DFT results

Task: estimate the HSE12s result for HfSn2S4Se2 (space group P-3m1).
Answer: calculated lowest direct bandgap 2.007 eV

Q: What does r2SCAN+rVV10 give for MgCd2S2Se (space group #119) (+2.4% biaxial strain in the (001) plane, other dimensions held)?
A: The calculated lowest direct bandgap is 1.711 eV.

Q: What does GFN1-xTB (tight binding) give for AlB4N5 (space group #119) (+2% uniaxial strain along [110])?
A: The calculated lowest direct bandgap is 2.274 eV.

Task: estimate the r2SCAN result for ordered Sc0.25Ga0.5Al0.25N (space group #25) (+2% uniaxial strain along [100]).
Answer: calculated lowest direct bandgap 3.200 eV

Task: estimate the evGW@r2SCAN result for ScBiO4 (space group #15).
Answer: calculated lowest direct bandgap 2.943 eV

Q: What does DD-RSH-CAM give for ordered CsCuClI0.5Br0.5 (space group #38)?
A: The calculated lowest direct bandgap is 5.233 eV.

Q: What does HSE06 give for ordered Mg0.75Zn0.25O (space group #166) (+0.8% uniaxial strain along [1-100])?
A: The calculated lowest direct bandgap is 5.173 eV.

Q: What does rVV10 give for GeH3Cl (space group #36)?
A: The calculated lowest direct bandgap is 4.340 eV.

Q: What does DD-r2SCANH give for AlB2N2P (space group #119) (at 5 GPa)?
A: The calculated lowest direct bandgap is 2.459 eV.

Q: What does HSE06 give for ordered Sn0.25Si0.75 (space group #156) (at 4 GPa)?
A: The calculated lowest direct bandgap is 0.798 eV.

Q: What does HSE06 give for CaAgAs (space group #216)?
A: The calculated lowest direct bandgap is 0.290 eV.

Task: estimate the DSH result for TiGeSi2O8 (space group #71) (+1.6% biaxial strain in the (001) plane, other dimensions held).
Answer: calculated lowest direct bandgap 4.902 eV

Task: estimate the DD-RSH-CAM result for Ba3SrNb2O9 (space group P-3m1) (+3% uniaxial strain along [11-20], other dimensions held).
Answer: calculated lowest direct bandgap 5.691 eV

Q: What does HSE06 give for HgAsAlSeTe3 (space group #1)?
A: The calculated lowest direct bandgap is 1.697 eV.

Q: What does HSE06 give for NaBiZr2O6 (space group #44)?
A: The calculated lowest direct bandgap is 4.479 eV.

Q: What does HSE06 give for Cs2ZnI3Cl (space group #71)?
A: The calculated lowest direct bandgap is 2.932 eV.